D023 hafnium trialuminide
functional: r2SCAN+SOC
electronic density of states near the Fermi level (within about 0.4 eV): 0.257 states/eV per atom

RuCuAl4 in I422, neutral Cu vacancy, 24-atom cell
functional: DFT (PBEsol)
electronic density of states near the Fermi level (within about 0.4 eV): 0.506 states/eV per atom

C₅TaTi₄ in R3̄m, N at the C position (N(C)) (site 2 of 3), 20% N
functional: DFT (LDA)
electronic density of states near the Fermi level (within about 0.4 eV): 0.284 states/eV per atom

O₆RuSr₂Zr in I4/m, neutral vacancy on the O sublattice (V(O)) (6-fold site), 30-atom cell
functional: DFT (r2SCAN)
electronic density of states near the Fermi level (within about 0.4 eV): 0.242 states/eV per atom
spin polarisation of the electronic states near the Fermi level: -98.49 %
net spin magnetization integrated over the cell: 6 μ_B
largest atomic spin magnetic moment: 2.068 μ_B

ε-Au₃In
functional: WC
electronic density of states near the Fermi level (within about 0.4 eV): 0.309 states/eV per atom

O₄TiV in Cmmm
functional: DFT (PBE)
electronic density of states near the Fermi level (within about 0.4 eV): 0.432 states/eV per atom
spin polarisation of the electronic states near the Fermi level: 92.92 %
largest atomic spin magnetic moment: 0.952 μ_B

MoN₂W in P3m1
functional: optB88-vdW
electronic density of states near the Fermi level (within about 0.4 eV): 0.394 states/eV per atom

ZrTi2C3 in P-3m1, neutral C vacancy (next to 6 Ti), 24-atom cell
functional: r2SCAN+SOC
electronic density of states near the Fermi level (within about 0.4 eV): 0.228 states/eV per atom

HfZr2CN2 in P-3m1, B substituting for C, 1 in 4
functional: r2SCAN+rVV10
electronic density of states near the Fermi level (within about 0.4 eV): 0.259 states/eV per atom

Si3C in R3m, Mg substituting for Si (next to 3 C), 1 in 21
functional: rev-vdW-DF2
electronic density of states near the Fermi level (within about 0.4 eV): 0.146 states/eV per atom

HfTiN2 in P4/mmm
functional: DFT (PBE)
electronic density of states near the Fermi level (within about 0.4 eV): 0.407 states/eV per atom

IrO₄Ti in P2₁/c
functional: DFT (PBEsol)
electronic density of states near the Fermi level (within about 0.4 eV): 0.444 states/eV per atom